* Cu₃Pt₃Ti₂ (101̄0) (space group R32), 8.1 Å film: r²SCAN+rVV10 (remark: doubtful: it includes the strain energy of another functional's geometry) surface formation energy 2.30 J/m^2
* Al₃AuPt₂Zr₃ (101̄0) (space group P6̄2m), 17.7 Å film: rVV10 (remark: doubtful: it includes the strain energy of another functional's geometry) surface formation energy 2.04 J/m^2
* SnRuCe (001) (space group C2/m), 14.4 Å film: r²SCAN surface formation energy 1.22 J/m^2
* Cu₂NiTi (010) (space group P2₁/m), 7.5 Å film: HSE (remark: doubtful: it includes the strain energy of another functional's geometry) surface formation energy 1.89 J/m^2